Crystal	Symmetry	System	Theory	Average nearest-neighbor outward relaxation at the defect site [Å]	Greatest distance moved by any host atom [Å]
beta-BaZn₂As₂	I4/mmm	neutral Zn vacancy, 25 atoms/cell	PBEsol	-0.059	0.138
ScGe₂NbO₈	I-4	neutral Ge vacancy (site 1 of 2), 24 atoms/cell	PBEsol	0.103	0.124
B2 IrAl	Pm-3m	neutral Al vacancy, 64 atoms/cell	r2SCAN	0.016	0.068
ordered Hf₀.₂₅Zr₀.₇₅C	Pm-3m	neutral Zr vacancy, 32 atoms/cell	r2SCAN	0.106	0.113
Al₄AsSb₂P	Pm	neutral P vacancy, 32 atoms/cell	r2SCAN	-0.086	0.977
Nb₆BC₃	C2	neutral Nb vacancy (site 4 of 4), 30 atoms/cell	r2SCAN	0.102	0.602
ordered Ga₀.₅Al₀.₅N	Pm	neutral Ga vacancy (site 4 of 4), 32 atoms/cell	PBEsol	0.181	0.207
211 MAX phase Nb₂AlC	-	neutral Al-on-C antisite defect, 32 atoms/cell	PBEsol	0.184	0.189
LaIrGe₃	I4mm	neutral La vacancy, 25 atoms/cell	PBE	-0.038	0.110
scheelite-type BaWO₄	I4₁/a	neutral Ba vacancy, 24 atoms/cell	PBE	0.216	0.740
ordered Mg₀.₅Zn₀.₅O	P4/mmm	neutral Mg vacancy, biaxial ε_∥ = +3% on (001), 32 atoms/cell	PBE	0.143	0.169
InGaAl₂O₆	R3	neutral Al-on-Ga antisite defect, 40 atoms/cell	PBEsol	-0.055	0.066
B2 CoAl	-	neutral Co-on-Al antisite defect, 32 atoms/cell	PBEsol	-0.011	0.025
Nb₃CN₂	P-6m2	neutral N vacancy, 24 atoms/cell	PBEsol	0.023	0.024
Mg3Zn2O5	R-3m	neutral Mg vacancy (site 2 of 2), 40-atom cell	PBEsol	0.132	0.161
Ru₂Pt	R32	neutral Ru-on-Pt antisite defect, 24 atoms/cell	r2SCAN	-0.026	0.034
In₂GaAs₂Sb	P3m1	neutral In vacancy (next to 3 As and 1 Sb), 24 atoms/cell	PBEsol	-0.405	0.636
Mg₂SiO₄	Fd-3m	neutral Si vacancy, 28 atoms/cell	PBE	0.677	0.716
ordered Sn₀.₅Ge₀.₅Se₂	P-3m1	neutral Ge vacancy, 36 atoms/cell	PBE+D3(BJ)	-0.023	0.413
MgAg2	C2/m	neutral Ag vacancy (site 3 of 3), 36-atom cell	PBE	-0.036	0.098
Al₄GeSiS₁₀	Pmn2₁	neutral S vacancy (site 4 of 8), 32 atoms/cell	PBE	-0.103	0.842
TaNbO₅	Pm	neutral O vacancy (site 3 of 5), 28 atoms/cell	PBE	0.013	0.211
HfZrGe2O8	I-4	neutral Hf-on-Ge antisite (site 2 of 2), 24-atom cell	PBE	0.175	0.182
KMo₂AgC₂	P-6m2	neutral C vacancy, 24 atoms/cell	PBE	-0.059	0.077
In2GaAlO6	P-6m2	neutral O vacancy (next to 1 Ga and 3 In), 30-atom cell	PBEsol	-0.032	0.153
Ga₂AlAs₃	I-4m2	neutral As vacancy (next to 4 Ga), biaxial ε_∥ = +1% on (001), 30 atoms/cell	PBE	-0.101	0.530
Hf₂ZrTiN₄	P2/m	neutral Hf-on-Zr antisite defect, 32 atoms/cell	PBEsol	-0.030	0.033
NbWS4	Pmma	neutral W-on-Nb antisite, 24-atom cell	PBE+D3(BJ)	-0.034	0.037
SnGe₂N₄	Pm	neutral Ge-on-Sn antisite defect (site 2 of 2), 28 atoms/cell	PBE	-0.162	0.257
chalcopyrite AgInSe₂	I-42d	neutral In vacancy, 32 atoms/cell	PBEsol	-0.223	0.227
Mo4Se5S3	Cm	neutral S vacancy (site 3 of 3), 24-atom cell	r2SCAN+D3(BJ)	-0.028	0.075
ZrN	I4/mmm	neutral Zr vacancy, biaxial ε_∥ = -3% on (001), 32 atoms/cell	PBE	0.042	0.092